{"compound": "PbH4", "space_group": "I-43m, #217", "method": "r2SCAN+D3(BJ)", "remark": "doubtful: two programs disagree under rev-vdW-DF2", "volume per atom [A^3/atom]": 17.1}
{"compound": "W3S2Se2Te2", "space_group": "P3m1, #156", "system": "P3m1-ordered, unlike-pair fraction 4%", "method": "PET-OMAD-S+D3(BJ) (machine-learned potential)", "volume per atom [A^3/atom]": 19.9}
{"compound": "Nb2ZrC2", "space_group": "Immm, #71", "method": "PET-MAD-S 1.6 (machine-learned potential)", "volume per atom [A^3/atom]": 14.1}
{"compound": "MoNb", "space_group": "Pm-3m, #221", "method": "PBEsol", "volume per atom [A^3/atom]": 16.3}
{"compound": "AuRuMn2Sb2", "space_group": "P-4m2, #115", "method": "LDA", "volume per atom [A^3/atom]": 18.8}
{"compound": "Ni5Ti", "space_group": "C2/m, #12", "method": "HSE06", "volume per atom [A^3/atom]": 11.1}
{"compound": "CuAu2Y3Mg3", "space_group": "P-62m, #189", "system": "+2.4% (11-20) biaxial strain", "method": "PBEsol", "volume per atom [A^3/atom]": 22.1}
{"compound": "Sc2Rh4Pd2B", "space_group": "I4/mmm", "method": "PBEsol", "volume per atom [A^3/atom]": 14.0}
{"compound": "In3B2AsSb4", "space_group": "Imm2, #44", "method": "r²SCAN", "volume per atom [A^3/atom]": 26.5}
{"compound": "AgCoTa", "space_group": "Cmcm, #63", "system": "-1.6% axial strain in the [010] direction", "method": "r²SCAN", "volume per atom [A^3/atom]": 15.2}
{"compound": "Ni2PtAl5", "space_group": "I4/mmm, #139", "method": "r²SCAN", "volume per atom [A^3/atom]": 13.3}
{"compound": "Pb4Na2Rb2SbAs3", "space_group": "Cm, #8", "system": "-1% (001) biaxial strain", "method": "PBEsol", "volume per atom [A^3/atom]": 31.9}
{"compound": "ZnFe2RuC", "space_group": "P4/mmm, #123", "system": "+2.4% axial strain in the [001] direction", "method": "WC", "volume per atom [A^3/atom]": 11.4}
{"compound": "Sb4Se3", "space_group": "R-3m", "system": "+1.5% biaxial strain in the (0001) plane", "method": "PET-OMAD-S+D3(BJ) (machine-learned potential)", "volume per atom [A^3/atom]": 26.0}
{"compound": "InAlPt2Ta2", "space_group": "P-4m2, #115", "method": "r2SCAN+rVV10", "volume per atom [A^3/atom]": 19.0}
{"compound": "Ge2Sn2STe3", "space_group": "Pmmm", "method": "PET-OMAD-S (machine-learned potential)", "volume per atom [A^3/atom]": 26.7}